Calculated properties

SrMnAlIn2 (P4/mmm)
functional: PET-OMat-S (machine-learned potential)
remark: not the ground state
min. optical phonon freq. at Γ (imag. as negative): 60.89 cm⁻¹

Cr3HfCN3 (P4/mmm)
functional: PET-OMat-S (machine-learned potential)
min. optical phonon freq. at Γ (imag. as negative): -189.5 cm⁻¹

CoAgAl2 (Fm-3m)
functional: GGA-PBEsol
min. optical phonon freq. at Γ (imag. as negative): 130.0 cm⁻¹

Li2V2Se3S (P3m1)
functional: r²SCAN
min. optical phonon freq. at Γ (imag. as negative): 53.11 cm⁻¹

CoPdO3 (R3c)
functional: PET-OMAD-S (machine-learned potential)
min. optical phonon freq. at Γ (imag. as negative): 186.5 cm⁻¹

KNiSbBr2Cl4 (C2)
functional: GGA-PBEsol
min. optical phonon freq. at Γ (imag. as negative): 10.75 cm⁻¹

CuPt-ordered Ga2PAs (R3m)
functional: CHGNet 0.3.0 (machine-learned potential)
min. optical phonon freq. at Γ (imag. as negative): 46.48 cm⁻¹

Ru3Sn4 (R-3m)
functional: r²SCAN
min. optical phonon freq. at Γ (imag. as negative): 87.21 cm⁻¹